Simulation summary

AlInN2 [Cm], Zn_Al (site 2 of 3), 1 in 8 by PBEsol → substitution energy 4.0 eV
Mg5Cu [P-62m], (10-10) surface, 18.4 Å film by rVV10 → work function Φ 3.6 eV
AgAuSn (110) [F-43m], 6.8 Å film by HSE06 → computed band gap 0.0 eV
B4ReU [Cmmm], Nb_U, 1 in 4 by r2SCAN → electronic DOS in a window of about ±0.4 eV centered on the Fermi energy 0.559 states/eV per atom
AsLa2Pd2Si (11-20) [P-6m2], 6.4 Å film by PBEsol → work function Φ 3.6 eV
MgRu2Sn2 (100) [P4/mbm], 11.2 Å film by HSE06 → work function Φ 4.4 eV
Al3CoCuRh (010) [Amm2], 10.4 Å film by r2SCAN → electronic DOS in a window of about ±0.2 eV centered on the Fermi energy 0.496 states/eV per atom
PbMn2Cl6 [P-31m], (11-20) surface, 9.7 Å film by HISS (remark: doubtful: the result may have an error that comes from the set-up or the analysis) → largest single-site spin moment (m_max) 4.643 Bohr magnetons
SrMg5Y4 [P4/mmm], neutral Mg vacancy (site 1 of 3), 40-atom cell, from the pure elements by r2SCAN → formation enthalpy 1.8 eV
Pd4RhTi5 [P4/mmm], vanadium substituting for Ti (site 1 of 3), 1 in 20 by PBEsol → substitution energy 0.8 eV
CoNi4 [C2/m] by BLYP → total magnetic moment per atom 0.8 μB per atom
In3Sc2Sr [P4/mmm] by TM → electronic DOS in a window of about ±0.4 eV centered on the Fermi energy 0.716 states/eV per atom
MgO4Ru [P2/c] by MACE-MPA-0 (machine-learned potential) (remark: without LO-TO splitting) → maximum zone-center phonon frequency (no LO-TO splitting) 733 cm⁻¹
ferrous selenate (FeSeO4) [Pmn2_1] by r2SCAN (remark: not the ground state) → largest single-site spin moment (m_max) 3.549 Bohr magnetons
Sc2FePt [Fm-3m] by r2SCAN (remark: doubtful: a missing or small moment may come from starting with too little spin, or none) → electronic DOS in a window of about ±0.4 eV centered on the Fermi energy 0.407 states/eV per atom
As3Ir4La2Sb [P-4m2] by PBEsol → electronic DOS in a window of about ±0.4 eV centered on the Fermi energy 0.504 states/eV per atom